Computed values

| crystal | space group | theory | remark | magnetic moment [μB/atom] |
|---|---|---|---|---|
| Ta3Si | P42/n | r²SCAN | - | 0.00 |
| Hg4InGa7O16 | C2/m | r2SCAN+rVV10 | - | 0.00 |
| NdMg2Si2 | P4/mmm | r²SCAN | 4f moments left out | 0.00 |
| ScZrTiOs3 | P63mc | r²SCAN | - | 0.00 |
| W2Ni3P | P63/mmc | r²SCAN | the magnetic order is undecided | 0.20 |
| YGa2 | P6/mmm | r²SCAN | - | 0.00 |
| η-Hf4Ni2O | - | r²SCAN | - | 0.00 |
| Ta5C4N | I4/m | r²SCAN | - | 0.00 |